Simulation summary

crystal  symmetry  system  functional  remark  total magnetic moment per atom [μ_B/atom]
Nb6Co5Cu  Immm  -  BEEF-vdW  -  0.7
Ca4VBi5O13  Pm  -  r2SCAN  -  0.1
Ca₂Co₂Cu  Immm, orthorhombic  up-up-down magnetic order  N12  -  0.1
Mn3FeCo2Ni6  Pmm2  +2% biaxial strain in the (001) plane  PBEsol  -  1.4
VBiO₃  Pm3̄m, cubic  at the lattice parameters of AlBiO₃  AM05  -  0.0
C₄H₁₂Br₄FeAs  F4̄3m, cubic  -  rVV10  -  0.2
AgMnTe₂  R3m, rhombohedral  -  HSE06  not the ground state  1.0
TiOsFeAl  F-43m  -  PBEsol+SOC  -  0.2